DFT results

Within r2SCAN+rVV10, CrMoO5 in P-1, #2 is found to have a maximum local moment m_max of 1.94 μB, a magnetization of 0.00 T and an energy of the lowest non-ferromagnetic order relative to the ferromagnetic state of -5 meV per magnetic atom.
Within DFT-r2SCAN, V3Fe5Zn2 in P4/mmm, #123 (remark: the magnetic order is undecided) is found to have a net magnetic moment μ of 0.67 μB per atom.
Within DFT-r2SCAN, RbCr3O8 in P-3, #147 is found to have an incompressibility of 21 GPa.
Be3WMo2N6 in P63cm, #185 was studied in DFT-r2SCAN, where its calculated density equals 7.64 g/cm3, its ΔE vs. competing phases equals -4 meV per atom and its cohesion energy equals 5.86 eV atom⁻¹.